Calculated properties

According to r2SCAN, AlAs (No. 216) (under hydrostatic tension) has a three times the bulk modulus (3B) of 228 GPa.